First-principles data

Within DFT (PBEsol), a single Sn adatom at an A step (with a square microfacet) of Ti(0001) (remark: the same calculation in r2SCAN+rVV10 missed its lab check on barriers) is found to have an activation energy for adatom hopping along the foot of the step of 0.219 eV, a downhill hopping barrier across the step, from the upper edge of 1.089 eV and an exchange barrier for interlayer transport down the step, measured from the upper-edge site of 0.158 eV. one Ni adatom at the triangular-microfaceted B step of the Hf(0001) surface was studied in RPBE (remark: the same calculation in r2SCAN+rVV10 missed its lab check on barriers; the program warned about an electronic state), where its activation energy for adatom hopping along the foot of the step equals 0.127 eV, its downhill hopping barrier across the step, from the upper edge equals 1.278 eV and its Ehrlich–Schwoebel barrier for hopping (step-descent saddle energy minus terrace saddle energy) equals 1.014 eV.